Computed values

hexagonal tantalum carbide TaC (space group #194) | DFT-r2SCAN (remark: doubtful) | Fermi-surface average of vF 6.251 10⁵ m/s